Formula	Symmetry	Case	Theory	Remark	Surface formation energy [J/m^2]	measured
cubic AlSb	-	(110) face, 13.1 Å film	MACE-MPA-0 (machine-learned potential)	-	0.5	-
TlCsP₂S₆	No. 44	(100) face, 7.1 Å film	DFT (PBEsol)	-	0.1	-
ordered PbS₀.₅Se₀.₅	No. 123	(110) face, 6.0 Å film	DFT-LDA	-	0.3	-
FeSr₂O₃Cl	No. 129	(100) face, 5.8 Å film	MACE-MPA-0 (machine-learned potential)	not the ground state	0.8	-
Ga₃PAsSb	No. 44	(010) face, 8.1 Å film	PET-OMAD-S (machine-learned potential)	-	0.6	-
Al₆MoTi	No. 12	(010) face, 7.6 Å film	DFT-LDA	doubtful: it includes the strain energy of another functional's geometry	2.1	-
WC-type NbN	-	(112̄0) face, 10.4 Å film	DFT (PBE)	-	2.8	-
beta-Ga2O3	C2/m	(100) surface, 18.2 Å film	SevenNet-l3i5 (machine-learned potential)	-	0.4	-
RhCo	P63/mmc	(10-10) surface, 4.5 Å film	vdW-DF2	doubtful: it includes the strain energy of another functional's geometry	1.6	-
Pb₂SnSe₂Te	No. 71	(100) face, 8.7 Å film	WC	doubtful: it includes the strain energy of another functional's geometry	0.3	-
BiNa₃O₄	No. 121	(100) face, 5.2 Å film	DFT (PBE)	-	0.6	-
CoFe₂	No. 69	(001) face, 12.1 Å film	PW91	doubtful: it includes the strain energy of another functional's geometry	2.4	-
Ag2Cu2Al	R3m	(11-20) surface, 7.0 Å film	DFT (PBE)	doubtful: it includes the strain energy of another functional's geometry	0.9	-
InN	F-43m	(110) surface, 3.6 Å film	DFT (PBE)	-	1.0	-
cubic CdTe	No. 216	(110) face, 6.8 Å film	PET-OMat-S (machine-learned potential)	-	0.2	-
wurtzite CdS	-	(112̄0) face, 6.2 Å film	DFT (PBEsol)	-	0.4	-
Nb₂CN	No. 164	(101̄0) face, 10.4 Å film	PET-MAD-S 1.6 (machine-learned potential)	-	2.5	-
HfSiC₂	No. 160	(112̄0) face, 9.8 Å film	DFT (r2SCAN)	-	1.5	-
NbTiSi₄	No. 38	(010) face, 3.5 Å film	DFT (PBEsol)	-	2.3	-
NiTiS₂	No. 44	(010) face, 5.6 Å film	DFT-LDA	doubtful: it includes the strain energy of another functional's geometry	2.1	-
NiAs-type CrSe	No. 194	(101̄0) face, 13.1 Å film	DFT (PBE)	not the ground state	0.5	-
t-ZrO₂	-	(100) face, 3.6 Å film	DFT (PBEsol)	-	1.0	ZrO2 (tetragonal, P42/nmc): mean surface energy 0.9 J/m² (nanostructure, surface enthalpy, nanocrystalline samples, area from XRD crystallite size, oxide melt solution calorimetry)
Ru₂ThGe₂	No. 139	(100) face, 8.5 Å film	DFT (PBEsol)	-	2.0	-
Cu3Pt	Pm-3m	(111) surface, 6.4 Å film	DFT (PBE)	doubtful: it includes the strain energy of another functional's geometry	1.3	-
Sr₂Li₂CTe	No. 31	(100) face, 8.2 Å film	MACE-MPA-0 (machine-learned potential)	-	0.3	-
AlB2-type ZrB₂	No. 191	(112̄0) face, 7.9 Å film	PET-MAD-S 1.6 (machine-learned potential)	-	3.3	-
KH	No. 225	(110) face, 7.9 Å film	LAK	doubtful: it includes the strain energy of another functional's geometry	0.4	-
Si2CGe	P-4m2	(100) surface, 15.6 Å film	PBE+D3(BJ)	doubtful: it includes the strain energy of another functional's geometry	0.7	-
MoVH	No. 8	(010) face, 6.3 Å film	DFT (PBE)	-	2.6	-
Ag₂Mo₃	No. 12	(100) face, 13.6 Å film	rev-vdW-DF2	doubtful: it includes the strain energy of another functional's geometry	2.8	-
NiPtV	No. 15	(001) face, 8.5 Å film	PET-OMat-S (machine-learned potential)	-	2.0	-
AlSc₂N₃	No. 12	(100) face, 9.2 Å film	DFT (r2SCAN)	doubtful: it includes the strain energy of another functional's geometry	3.1	-